Computed values

Formula, Symmetry, System, Functional, Remark, Result
CNb, Fm-3m, "vacancy-mediated migration of Sn, on Nb's site, paired with a vacancy of Nb", RPBE on r2SCAN geometries, not checked against measurements; the ideal crystal is unstable in this method; an upper bound; activation energies built on it missed their lab check, activation energy for migration in three dimensions 4.57 eV; energy of the highest solute–vacancy exchange transition state above the lowest-energy solute–vacancy pair 1.67 eV
"shorted parallel-plate capacitor made of (0001)-oriented WZ Al0.67Sc0.33N and (111)-oriented, titanium-terminated TiN electrodes", -, "8 cation planes thick, ordered alloy with zigzag chains of the rarer cation, rock-salt TiN strained to fit the film, abrupt single-domain model, with Ru in place of the metal of the electrode's first plane at its top interface, polarized toward the top interface", HSE06 band edges on the r2SCAN+rVV10 line-up, this method missed its lab check; the electrode is strained by up to 5.6%, n-type SBH (polarization away from the interface) 0.99 eV; conduction-band offset from the electrode Fermi level (P toward the interface) 2.10 eV; hole injection barrier at the electrode from which the polarization points away 3.27 eV; depth of the valence-band maximum below the electrode Fermi level (P toward the interface) 2.15 eV
CdMg3Te4, P-43m, "Cl(Te) center, an ordered alloy", DD-RSH-CAM, -, minimum Cl–Mg interatomic distance in charge state +1 2.58 angstrom; off-centre displacement of the Cl atom at charge +1 0.35 angstrom; minimum Cl–Mg interatomic distance in charge state -1 2.37 angstrom; off-centre displacement of the Cl atom at charge -1 1.14 angstrom
"shorted parallel-plate capacitor made of (0001)-oriented WZ Al0.67Sc0.33N and (001)-oriented, iridium-terminated IrAl electrodes", -, "8 cation planes thick, ordered alloy with zigzag chains of the rarer cation, CsCl-type IrAl strained to fit the film, abrupt single-domain model, polarized from bottom to top, with one N moved from the film's outermost layer into the electrode at the top interface, one per 83 Å², neutral cell", PBEsol with a finer k-mesh on r2SCAN+rVV10 geometries, not checked against measurements; the electrode is strained by up to 5.7%, energy cost of moving the N atom from the film into the electrode 3.61 eV
In_6 cluster on 1L-MoTe2, -, unreacted with the surface, HSE06+D3(BJ)//r2SCAN+rVV10, the same calculation in r2SCAN+rVV10 missed its lab check, "heaped or upright form energy, taken relative to the flat-lying form 0.43 eV"
"fluorinated bixbyite In2O3(111), with 3.4 F per nm²", -, "reaction In* + 3 F* + 3 SiI4(g) → In vacancy + InI3(g) + 3 SiFI3(g) at a top In atom (originally bonded to 3 O and 3 F), 1.78 nm² cell", r2SCAN+rVV10, this method missed its lab check on which materials etch, ΔE_rxn per atom removed (overall reaction) 2.04 eV
non-crystalline Ga-Zn oxide of metal composition Ga:Zn = 1:2, -, "O atom (bonded to 2 Ga and 2 Zn; 3.79 Å from the defect) at an O vacancy holding one H (charge +1; as H on metal; the missing O was bonded to 4 Zn; nearest metals Zn at 1.7 Å, Zn at 2.0 Å, Zn at 2.2 Å, Zn at 2.7 Å and Zn at 3.2 Å)", HSE06 on r2SCAN geometries, such values missed their lab check; a learned potential made the glass, NQCC C_Q for ¹⁷O -3.54 MHz
alpha-Al2O3, -, "N(O)-Cu(i), charge +1, spin 1/2, about C1 symmetry, nucleus: O with 4 Al at 1.89 to 2.12 Å and 1 Cu at 2.04 Å, 2.04 Å from the atom with the most spin", HSE06, -, isotropic part of the ¹⁷O hyperfine tensor -15.3 MHz; ¹⁷O dipolar hyperfine coupling T (A∥ = a_iso + 2T) -6.92 MHz; e²qQ/h for ¹⁷O 2.27 MHz; η_EFG 0.38; Voronoi spin population of the atom 0.032 electrons; s contribution to the site's PAW-sphere spin magnetisation 0.002 electrons
B2Hf, P6/mmm, Bi(Hf) center, PBEsol on r2SCAN geometries, not checked against measurements; may not be converged with the cell's size, "defect formation energy of dissolved Bi, chemical potentials fixed by bulk Bi and bulk Hf 8.73 eV"
"acetylacetone (enol) adsorbed on InP(100)-(2×2), ending in P dimers with one H each", -, "coverage 0.72 per nm², intact", HSE06-D3//r2SCAN+rVV10, not checked against measurements, binding energy to the surface (negative if bound) -0.89 eV
Si4O5N2/Si(001) interface, -, Si atom (bonded to 3 O at 1.59 to 1.78 Å and 1 Si at 2.32 Å; 1.7 Å from the defect's centre; 0.9 Å into the amorphous Si4O5N2 from the interface) at an N vacancy (charge +1; 1.9 Å into the amorphous Si4O5N2 from the interface) in a stack, PBEsol ΔSCF on HSE06 geometries, atoms' shifts narrowly missed their lab check; one small model of the interface; atoms move off their sites; the frozen core made Si's shifts 12% too large in test molecules; includes this model's interface dipole, Si 2p core-level shift relative to the mean binding energy inside defect-free Si 3.02 eV; initial-state part of ΔE_B(Si 2p) w.r.t. the mean E_B of interior sites in the Si with the defect absent 1.82 eV; screening contribution to the Si 2p binding-energy shift with respect to the average inside the silicon without the defect 1.20 eV
Mo, Im-3m, "substitutional Ru-Cl pair (both on Mo sites), 108-site supercell", r2SCAN, "not checked against measurements; only an order of magnitude, with no vibrational entropy", "log₁₀ K_eq for the pairing reaction X + Y ⇌ XY at 100 °C (dilute limit, concentrations normalized per host atom) 5.9; log₁₀ K_eq for the pairing reaction X + Y ⇌ XY at 400 °C (dilute limit, concentrations normalized per host atom) 3.7"